Computed values

When BaSr3Pd2 [C2/m] is calculated with r2SCAN+rVV10, the dNN(Pd–Pd) is 2.90 Å, the NN Sr–Pd separation is 3.08 Å and the NN Ba–Pd separation is 3.15 Å.

We ran r2SCAN+rVV10 on CoNbTe2 [Cmce] and found that its dNN(Co–Co) is 2.51 Å, its NN Co–Te separation is 2.54 Å and its NN Co–Nb separation is 2.61 Å.

We ran r2SCAN+rVV10 on LaFe [R-3m] and found that its dNN(Fe–Fe) is 2.46 Å and its NN La–Fe separation is 2.93 Å.

We ran r2SCAN+rVV10 on monoclinic CuAuBr4 (copper gold bromide) [C2/c] and found that its NN Cu–Br separation is 2.43 Å and its NN Au–Br separation is 2.47 Å.

When CrTeI [Pmmn] is calculated with r2SCAN+rVV10, the NN Cr–Te separation is 2.72 Å and the NN Cr–I separation is 2.73 Å.

We ran r2SCAN meta-GGA on orthorhombic Ba2PdO3 (barium palladium oxide) [Immm] and found that its NN Pd–O separation is 2.05 Å and its NN Ba–O separation is 2.66 Å.

When orthorhombic Sc4As3Se [Cmmm] is calculated with r2SCAN meta-GGA, the NN Sc–As separation is 2.69 Å and the NN Sc–Se separation is 2.77 Å.

When orthorhombic CuMnVO4 (copper manganese vanadium oxide) [Cmcm] is calculated with r2SCAN+U, the NN V–O separation is 1.71 Å, the NN Cu–O separation is 1.90 Å and the NN Mn–O separation is 2.16 Å.